PBE0@PBE run on KHgS in C2/m, (001) face, 21.3 Å film finished: calculated lowest direct band-gap energy E_dir = 2.539 eV
r2SCAN+rVV10 run on 3R-WS2 in R3m, 2D form, 3 layers (remark: doubtful) finished: electron affinity χ = 4.10 eV
PET-MAD-S 1.6 (machine-learned potential) run on CuAgIn4Sb2Se4 in C222 finished: K_0 = 48 GPa
r2SCAN+D3(BJ)-ATM run on HgTe in F-43m, Zr incorporated on the Hg sublattice (ZrHg), 1 in 16 (remark: doubtful: the moment doesn't fit the electron count, so bands are partly filled on this k-mesh) finished: cell spin magnetic moment = 1.75 μB, highest spin magnetic moment among all atomic sites = 0.929 μB
PBEsol run on Fe4Co3NiB4 in Amm2, neutral missing Co atom (VCo) (next to 4 B, 4 Co, 4 Fe and 3 Ni), 36-atom cell, from the pure elements finished: E_form = 1.87 eV
PBEsol run on Co2Ag2Cu in C2/m, (001) face, 5.5 Å film finished: surface energy σ = 1.52 J m⁻²
HISS run on CoNi4 in I4/m (remark: doubtful: the cells may be in different spin or electronic states, so their differences needn't come from the stated change) finished: density of states within about 0.2 eV of the Fermi energy = 0.246 states/eV per atom, spin polarization near the Fermi level = -20.12 %, highest spin magnetic moment among all atomic sites = 2.239 μB
PBEsol run on Ga in Cmcm, (010) face, 4.0 Å film (remark: doubtful) finished: density of states within about 0.2 eV of the Fermi energy = 0.653 states/eV per atom
r2SCAN run on La3AuAl3Si2 in P-62m finished: a = 7.295 Å, lattice parameter c = 4.438 Å, calculated density = 6.095 g/cm³, average nearest-neighbor distance ⟨d_NN⟩ = 2.892 Å, closest atom–atom distance = 2.779 Å
MACE-MPA-0 (machine-learned potential) run on Hf2NiCu3Al2 in P3m1, (11-20) face, 10.4 Å film finished: surface energy σ = 1.69 J m⁻²
HSE06+D3(BJ) run on AgBrCl in P21/m, sheet, 1 layer finished: calculated band-gap energy = 0.00 eV
vdW-DF-C09 run on Hf2TiSnS4Se4 in C2/m finished: density of states within about 0.4 eV of the Fermi energy = 0.206 states/eV per atom
SG4 run on Y3BiO4Se2 in Amm2 finished: directionally averaged hole effective mass (harmonic mean) = 0.606 m_0, mixing energy relative to Bi2O2Se and Y2O2Se in the I4/mmm structure = 8.865 meV/atom
r2SCAN run on Y3Sc5S8 in R-3m, Bi substituting for Sc (site 1 of 3), 1 in 10 (remark: doubtful: the result may have an error that comes from the set-up or the analysis) finished: average bond length at the dopant site (6 nearest neighbors) = 3.101 Å
MS0 run on CaPdMnGe2 in I-4m2, (100) surface, 8.3 Å film (remark: doubtful: it includes the strain energy of another functional's geometry) finished: surface energy σ = 1.23 J m⁻²
SevenNet-l3i5 (machine-learned potential) run on MgTi2O4 in Cmcm finished: volume per atom = 10.0 Å³/atom